First-principles data

a-HfO$_2$ with a surface OH coverage of 6.7 per nm², (1,3-cyclohexadiene)(p-cymene)ruthenium adsorbed, simulation cell cross-section 1.19 nm²; transition-state theory on ωB97M-V//r²SCAN+rVV10 (remark: not checked against measurements; one patch of a glass that a learned potential made); Arrhenius activation energy of molecular desorption (250 °C): 1.51 eV; log10 of the rate constant of molecular desorption in s⁻¹ (150 °C): 0.6; log10 of the rate constant of molecular desorption in s⁻¹ (250 °C): 4.0; log10 of the rate constant of molecular desorption in s⁻¹ (350 °C): 6.4; log10 of the rate constant of molecular desorption in s⁻¹ (450 °C): 8.0
Ti in place of one Mo atom 1.2 Å below the Si-terminated hexagonal MoSi2(10-11) surface; BEEF-vdW on rescaled rev-vdW-DF2 geometries (remark: the same calculation in rev-vdW-DF2 missed its lab check on pure metals); substitution energy (Ti taken from solid Ti, Mo returned to solid Mo): -0.16 eV; segregation energy (from the like site 4.6 Å deep, negative if this site is favored): 0.09 eV